With HSE12s, we obtain for the (100) surface of W7Mo5 in C2/m (20.0 Å film) a calculated band gap of 0.0 eV.
With HSE06, we obtain for the (010) surface plane of MgPb<sub>3</sub>S<sub>3</sub>Se in Cm (8.2 Å film) a calculated band gap of 2.2 eV.
Calculations on MnPd<sub>3</sub>Al<sub>4</sub> in P4/mmm with HSE06 yield a calculated band gap of 0.0 eV.
Calculations on the (10-11) surface of Ce2N2Se in P-3m1 (9.1 Å film) with r²SCAN+D3(BJ)-ATM yield a calculated band gap of 1.1 eV.